Computed values

amorphous SiO2 surface with OH at an areal density of 4.1 nm⁻², C atom (in C6H16NSi; bonded to H, N and 2 C; one of 2 alike) of reacted SiH3(NiPr2) (split into C6H16NSi (on O) and H (on Si)), surface concentration Γ = 0.69 nm⁻²
functional: PBEsol ΔSCF on r²SCAN+rVV10 geometries
remark: its lab check passed, but had no case like this; one small patch, and a learned potential made the glass; the surface is metastable, as it has a lower form; other products may be lower
core-level C 1s binding energy (from the vacuum level of the adsorbate-free surface, calibrated to one measured line): 291.55 eV